Computed values

monoclinic PdCd2Rb2Br8 (space group No. 12) was studied in r2SCAN+SOC, where its valence spin splitting equals 0.00 meV, its valence spin splitting coefficient α equals 0.00 eV Å, its conduction spin splitting equals 0.00 meV and its conduction spin splitting coefficient α equals 0.00 eV Å.
monoclinic BeCdSe2 (space group No. 8) was studied in r2SCAN+SOC, where its valence spin splitting equals 5 meV, its valence spin splitting coefficient α equals 0.32 eV Å and its conduction spin splitting equals 0.00 meV.
monoclinic C10H5BrCl2N2 (space group No. 4) was studied in r2SCAN+SOC, where its valence spin splitting equals 5 meV, its valence spin splitting coefficient α equals 0.05 eV Å and its conduction spin splitting equals 0.00 meV.
Within r2SCAN+SOC, monoclinic C8H16N2O2 (space group No. 14) is found to have a valence spin splitting of 0.00 meV, a valence spin splitting coefficient α of 0.00 eV Å, a conduction spin splitting of 0.00 meV and a conduction spin splitting coefficient α of 0.00 eV Å.